{"compound": "Ta3NbO10", "space_group": "Pm", "system": "+4.5% shear strain between [100] and [010]", "method": "PBE", "calculated band gap [eV]": 2.1}
{"compound": "NaLiAsPN₄", "space_group": "I-4", "method": "PET-OMAD-S (machine-learned potential)", "stiffness matrix element C44 [GPa]": 93.07}
{"compound": "Sn₂GeSi₅", "space_group": "Pm", "method": "r2SCAN", "cell volume per atom [Å³ per atom]": 24}
{"compound": "ZrPbPBr", "system": "2D sheet", "method": "r2SCAN", "calculated band gap [eV]": 0.0}
{"compound": "TiMoN₂", "space_group": "R-3m", "method": "r2SCAN", "DOS within ~0.2 eV of EF [states/eV per atom]": 0.522, "Fermi velocity averaged over the Fermi surface [10⁵ m/s]": 5.432}
{"compound": "3R-MoSSe", "space_group": "R3m", "method": "GFN1-xTB (tight binding)", "remark": "doubtful: it relaxed to a cell whose proportions differ from the given one's by over 8%", "electron effective mass [mₑ]": 0.89}
{"compound": "YSc3Al2N6", "space_group": "C2", "system": "+2% biaxial strain in the (001) plane", "method": "r2SCAN", "cell volume per atom [Å³ per atom]": 11}
{"compound": "Al2S3", "space_group": "Cc", "method": "GW (G₀W₀@PBE)", "calculated smallest valence-to-conduction band gap at the same k-point [eV]": 4.444, "lab value": "Al2S3 (α, P61): band gap = 4.1 eV (300 K)"}